First-principles data

OH-covered a-SiO2 with 4.1 OH nm⁻², reaction O-H* + O-Co(iPr-amd)* → (O)2Co* + HiPr-amd (later ligand exchange; following O-H* + Co(iPr-amd)2 → O-Co(iPr-amd)* + HiPr-amd; the grafted Co is bonded to one O of the surface; iPr-amd = N,N'-diisopropylacetamidinato), 1.45 nm² cell by RPBE//r²SCAN+rVV10 (remark: not checked against measurements; may be largely strain; one patch of a glass that a learned potential made; the reference surface isn't in its lowest form) => energy required to desorb the gaseous product 0.82 eV
monoclinic HfO2 (P21/c), S on O's site next to W on Hf's site, charge 0, spin 1, on the O site with 3 Hf at a mean 2.08 Å, about C1 symmetry, nucleus: Hf with 7 O at 2.04 to 2.25 Å, 3.34 Å from the atom with the most spin by HSE06 hybrid DFT (remark: hardly checked against measurements for such a metal; the isotropic part lacks core polarization) => A_iso(¹⁷⁷Hf) 8.71 MHz, ¹⁷⁷Hf dipolar HFC A_dip (A∥ = A_iso + 2A_dip) -0.26 MHz